Calculated properties

We ran r2SCAN+rVV10 on Mn$_{2}$SSe$_{2}$ in R$\bar{3}$m and found that its lowest optical phonon at the zone centre (negative if imaginary) is 64.30 cm⁻¹.